First-principles data

Task: estimate the r2SCAN meta-GGA result for tetragonal Fe$_2$Ga$_2$Lu in I4/mmm, #139 (remark: the magnetic order is undecided).
Answer: maximum on-site magnetic moment 2.58 μ_B, μ_0M_s 0.64 T, spin polarization ratio at the Fermi energy (absolute value) 10 % and energetic preference for ferromagnetism over the lowest-lying alternative ordering 1.8 meV per magnetic atom

Q: What does r2SCAN+U give for rhombohedral Cl$_6$VW in R$\bar{3}$, #148?
A: The maximum on-site magnetic moment is 2.46 μ_B, the μ_0M_s is 0.32 T and the energetic preference for ferromagnetism over the lowest-lying alternative ordering is 10 meV per magnetic atom.